DFT results

r2SCAN predicts that Br2CuK (Pa-3, no. 205) (non-spin-polarized) has a formation energy of -1.1 eV/atom.